DFT results

CoPtNiAl3 (space group P4/mmm), Au_Pt defect, 1 in 8 by DFT-PBEsol -> substitution energy 1.32 eV
BiSb5Se2Te7 (space group P3m1), neutral Te_Sb defect (site 4 of 5), 45-atom cell, from the pure elements by BEEF-vdW (remark: doubtful: it includes the strain energy of another functional's geometry) -> E_form 1.17 eV
Ba2AuO2I (space group R-3m), (11-20) surface plane, 10.8 Å film by DFT (r2SCAN) -> E_surf 0.45 J/m²
Ni2AgSi (space group P4/mmm), (110) surface plane, 5.8 Å film by DFT-PBEsol -> E_surf 1.56 J/m²